Calculated properties

## InP (F-43m) with Hg on 6.25% of the In sites (1.2×10²¹ cm⁻³), periodic array of neutral dopants, at the undoped r2SCAN+rVV10 lattice, no spin-orbit coupling
LAK on r2SCAN geometries results
remark: the same calculation in HSE06 missed its lab check
rise of the absorption edge (undoped host with as many holes in rigid bands): 0.461 eV
optical effective mass (undoped host with as many holes in rigid bands): 0.575 m_e
unscreened plasma energy (undoped host with as many holes in rigid bands): 1.71 eV

## gaseous MgCp(SH), name: (cyclopentadienyl)(sulfanyl)magnesium
binary-encounter-Bethe (BEB) theory on G0W0 levels//ωB97X-D3(BJ) results
remark: not checked against measurements
electron-impact ionization rate coefficient (Maxwellian electrons, kT = 2 eV): 8.9e-16 m³/s
electron-impact ionization rate coefficient (Maxwellian electrons, kT = 3 eV): 6e-15 m³/s
electron-impact ionization rate coefficient (Maxwellian electrons, kT = 5 eV): 3.3e-14 m³/s
electron-impact ionization rate coefficient (Maxwellian electrons, kT = 10 eV): 1.5e-13 m³/s

## wurtzite GaN, Mn-Li pair (Mn_Ga–Li_Ga), charge -2, spin 2, about Cs symmetry, nucleus: Ga with 4 N at 1.91 to 1.95 Å, 3.22 Å from the atom with the most spin
r2SCAN on HSE06 geometries results
remark: the isotropic part lacks core polarization; in a test radical the isotropic part was over 25% off the all-electron value
isotropic ⁶⁹Ga hyperfine coupling a: 15.2 MHz
axial ⁶⁹Ga hyperfine coupling b (A∥ = a + 2b): 0.85 MHz

## amorphous indium gallium oxide with an atomic In:Ga ratio of 1:2, Ga atom (with a share of the trapped electrons; neighbours O at 1.83, 1.90 and 1.96 Å; nearest metal Ga at 2.41 Å; 2.01 Å from the defect) at an O vacancy (charge 0; the missing O was bonded to 3 Ga; nearest metals Ga at 1.6 Å, Ga at 2.0 Å, Ga at 2.1 Å, In at 3.3 Å and Ga at 3.4 Å)
r²SCAN results
remark: not checked against measurements; a learned potential made the glass; includes a lasting rearrangement of the glass; with the core hole its sign may differ
initial-state Ga 1s binding-energy shift (relative to its element's mean in the defect-free film): -0.29 eV
initial-state Ga 1s binding-energy shift (relative to the same atom without the defect): -0.01 eV

## AlCl3* → AlCl2* + Cl* on Br-precovered, Al-terminated Al3Ta(110) (7.2 Br/nm²), 1.4 nm² cell
harmonic transition-state theory on rev-vdW-DF2 results
remark: this method missed its lab check on clean surfaces' barriers; the surface itself rearranges; the layer has a lower arrangement that the search missed; may include a further rebuilding of the surface; may be too fast, as any rise to the separated fragments isn't counted
log10 of the forward rate constant in s⁻¹ (200 °C): 3.4
log10 of the forward rate constant in s⁻¹ (300 °C): 4.9
log10 of the forward rate constant in s⁻¹ (400 °C): 5.9

## bare (101)-oriented anatase TiO2 substrate, ordered monolayer of the thiol C6H5F9S (R-SH → RS* + H*, R = 1H,1H,2H,2H-perfluorohexyl, H* on a surface anion), 2.07 molecules per nm², 2 per cell
rev-vdW-DF2 results
remark: not checked against measurements; protons moved, so the layer isn't quite the equation's product
reaction energy per molecule (from the uncoated surface and the gas, negative if favourable): -1.25 eV
reaction energy per area (from the uncoated surface and the gas, negative if favourable): -2.6 eV/nm²

## bare Ru(0001) surface, band of the skeletal bend at CH bonded to two C and Ru (mixed with the bend of CH bonded to two C and Ru; the 2nd highest in wavenumber of 4 such; one mode per cell) at the reacting site after the step RuCp2 → C10H9Ru* + H* (RuCp2 dissociates at a C-H bond of a ring), 1.0 nm² cell
r2SCAN+rVV10 results
remark: not checked against measurements; the product may have lower forms
infrared intensity (per cell, field normal to the surface): 0.2 km/mol

## the gas-phase abstraction Al(C2H5)3 + NH2 → Al(CH3CH)(C2H5)2 + NH3
transition-state theory with Eckart tunneling on r2SCAN-D4//ωB97X-D3(BJ) results
remark: in ωB97M-V at 300 °C it's limited by collisions, so only an upper bound; overstated, as the saddle lies below the reactants
log10 of the rate constant in cm³ molecule⁻¹ s⁻¹ (100 °C, high-pressure limit): -9.2
log10 of the rate constant in cm³ molecule⁻¹ s⁻¹ (200 °C, high-pressure limit): -9.2
log10 of the rate constant in cm³ molecule⁻¹ s⁻¹ (300 °C, high-pressure limit): -9.1
log10 of the rate constant in cm³ molecule⁻¹ s⁻¹ (400 °C, high-pressure limit): -9.1

## polar orthorhombic (Pca21) Hf0.5Zr0.5O2 with Al on 12.5% of the cation sites and compensating vacancies on 3.12% of the O sites, clamped to the polar phase's (111) plane at 0% biaxial strain, in its own lowest orientation, one quasi-random Hf14Zr14Al4O62 cell
HSE06 on r2SCAN+rVV10 geometries results
remark: not checked against measurements; the polar phase is strongly distorted; a more distorted form of the stress-free polar phase is lower; the best-oriented polar phase is strongly distorted
highest filled level relative to the polar Pca21 film's (aligned at the anions): 0.00 eV
lowest empty level relative to the polar Pca21 film's (aligned at the anions): 0.00 eV

## amorphous In-Ga-Zn oxide (In:Ga:Zn = 5:1:3), O atom (bonded to 2 In and 2 Zn; 3.38 Å from the defect) at an O vacancy (charge 0; the missing O was bonded to 4 In; nearest metals In at 1.8 Å, In at 1.9 Å, In at 1.9 Å, In at 3.6 Å and In at 3.7 Å)
r²SCAN results
remark: such values missed their lab check; a learned potential made the glass; the sign means little, as η is near 1
quadrupole coupling C_Q of ¹⁷O: -1.33 MHz
field-gradient asymmetry η: 0.93

## MoSi2 (I4/mmm), vacancy-assisted Ir migration, starting from Ir on Si's site and a vacancy of Si, whose lowest pair has Ir moved to Mo's site
PBEsol on r2SCAN geometries results
remark: not checked against measurements; an upper bound; activation energies built on it missed their lab check
migration barrier (within the (001) plane): 1.28 eV
upper bound on the migration barrier (in all three dimensions): 3.50 eV

## Bi2O2Se (I4/mmm), cleavage on the (001) plane, anti-ThCr2Si2-type structure, with a stepped cut in a cell of 3.89 × 7.79 Å
PBEsol on rescaled r2SCAN geometries results
remark: not checked against measurements; the clean faces are a reconstruction, which may need heat to form; may depend on the slab's thickness
relaxed work of separation (both faces together, for the lowest structure found in r2SCAN): 1.09 J/m²

## monoclinic HfO2 (P21/c), In on Hf's site next to interstitial Cu, charge +1, spin 1/2, about C1 symmetry, nucleus: In with 7 O at 2.11 to 2.38 Å and 1 Cu at 2.51 Å, part of the defect, 2.51 Å from the atom with the most spin
r2SCAN on HSE06 geometries results
remark: the isotropic part lacks core polarization
isotropic ¹¹⁵In hyperfine coupling a: -26.0 MHz
axial ¹¹⁵In hyperfine coupling b (A∥ = a + 2b): -0.69 MHz

## O interstitial near SiO2 on polar-face 4H-SiC, 2.0 Å into the amorphous SiO2 from interface 2, the C face, (000-1), of 4H-SiC against SiO2, bonded to 1 O + 1 Si at charge 0, bonded to 2 Si at charge -2, Fermi level at the VBM of 4H-SiC, against O2 molecules
HSE results
remark: one site in one model; its rebonding leaves an atom further out short of a bond; not converged with the cell's size; its depth differs with its charge; not checked against measurements
formation energy (charge -2): 4.80 eV

## Mo(211) slab, initially bare, with S surface coverage of 6.2 atoms per square nanometre, reaction S(g) → S(surface), 0.97 nm² cell
rev-vdW-DF2//r2SCAN+rVV10 results
remark: r2SCAN+rVV10 missed its lab check; r2SCAN+rVV10's magnetism here may be an artefact
mean reaction energy (from zero up to this coverage): -5.98 eV

## amorphous indium gallium oxide with an atomic In:Ga ratio of 2:1, O atom (bonded to 2 In and 2 Ga; 2.22 Å from the defect) at an O vacancy holding two H (charge +2; as one H on metal and a hydroxyl; the missing O was bonded to 1 In and 2 Ga; nearest metals Ga at 1.8 Å, Ga at 2.0 Å, In at 2.6 Å, In at 3.3 Å and In at 3.3 Å)
r²SCAN results
remark: not checked against measurements; a learned potential made the glass; includes a lasting rearrangement of the glass; without the cell's charged background, about 0.2 eV higher per unit of positive charge; with the core hole its sign may differ
initial-state O 1s binding-energy shift (relative to its element's mean in the defect-free film): 0.65 eV
initial-state O 1s binding-energy shift (relative to the same atom without the defect): 0.22 eV

## amorphous phase of Sc2O3, one Kr atom, at one cell's bottleneck, in a ring of 5 Sc and 5 O atoms, centred 1.16 Å from the nearest atom of the undisturbed glass, closest contact Kr to O 2.52 Å, at the transition state
r2SCAN+rVV10 results
remark: a learned potential made the glass; bonds of the glass change; a lower path may be missing
harmonic wavenumber of the guest with the glass held still (highest mode): 210 cm-1
harmonic wavenumber of the guest with the glass held still (2nd highest mode): 180 cm-1

## amorphous phase of In-Ga-Zn-O with 10:1:1 cation stoichiometry, O atom (bonded to 3 In and 1 Ga; to 2 In and 1 Ga without the defect; 3.77 Å from the defect) at interstitial H (charge +1; as a hydroxyl; nearest metals Ga at 2.4 Å, In at 2.6 Å, In at 2.8 Å, In at 2.9 Å and Zn at 3.2 Å)
r²SCAN results
remark: not checked against measurements; a learned potential made the glass; includes a lasting rearrangement of the glass; without the cell's charged background, about 0.2 eV higher per unit of positive charge; with the core hole its sign may differ
initial-state O 1s binding-energy shift (relative to its element's mean in the defect-free film): 0.01 eV
initial-state O 1s binding-energy shift (relative to the same atom without the defect): 0.07 eV

## CH3CCHC(CH2)O on Al/Cu-terminated θ-CuAl2(101)
rev-vdW-DF2 results
net Bader charge on the adsorbate: -2.09 e
work function change on adsorption (one adsorbate per 1.41 nm²): -0.46 eV
highest harmonic wavenumber of the adsorbate: 3067 cm-1

## 2H-WS2, N-N pair (N_S–N_S), 2H polytype, at the measured lattice, charge 0, Cs symmetry
HSE results
mean distance from N to 3 W neighbours (for the other of the defect's two N): 2.003 Å
mean distance from N to 3 W neighbours (for one of the defect's two N): 2.003 Å

## thermal ALD cycle Co(CO)3(NO) → purge → SiH4 → purge → H2 → purge for CoSi2 on the Co/Si-terminated (110) surface of CoSi2, doses: 10 Pa for 2 s then 100 Pa for 10 s then 100 Pa for 10 s, with 5 s purges
a mean-field microkinetic model on rev-vdW-DF2 (worse than guessing on published processes) results
remark: this model missed its lab check; the model has no sink for the precursor's carbon, so any that stays limits growth; saturation is unsure, as dense layers rebuild the surface; self-limited growth, with solid Si3N4 favoured
net Co growth per cycle (400 °C): 0.28 atoms/nm²
net Si growth per cycle (400 °C): 0.56 atoms/nm²

## InGaZnO4 (P2/m), vacancy of In, with its cations ordered, on the In site with 6 O neighbours at a mean 2.19 Å, net spin 1 μB at charge 0 and 2 μB at charge -1, in a metastable form at charge 0
HSE results
remark: may be a broken-symmetry spin state; one charge is never the lowest (negative U); the carrier's state changes on the way, so the curve is extrapolated; the carrier changes its orbital on the way; from an extrapolated curve; such barriers missed their lab check, and real ones can be far lower
classical capture barrier from the configuration-coordinate curves (electron capture at charge 0): 0.25 eV

## one Cs atom on free-standing monolayer 1H-MoSe2 with a vacancy of one Mo and all its six Se neighbours
rev-vdW-DF2 on r2SCAN+rVV10 geometries results
remark: the same calculation in r2SCAN+rVV10 missed its lab check; the empty opening is metastable
binding energy (at its deepest site, against the free atom, positive if bound): 3.57 eV
energy relative to the free atom (at the transition state for passing through): -2.41 eV
energy relative to an adatom on the pristine sheet (at its deepest site): -2.10 eV
energy relative to an adatom on the pristine sheet (at the transition state for passing through): -0.94 eV

## SiH2Cl2* → SiH2Cl* + Cl* on F-precovered, Si-terminated Mo3Si(110) (14.8 F/nm²), 1.35 nm² cell
RPBE//rev-vdW-DF2 results
remark: the layer has a lower arrangement that the search missed; the surface itself rearranges; counts from the reactant's rearranged layer; the top may be too high, as its layer is in a higher form than the reactant's; may include a further rebuilding of the surface; it binds differently on the clean surface
energy of the transition state less that on the clean surface, both relative to the gas: 3.99 eV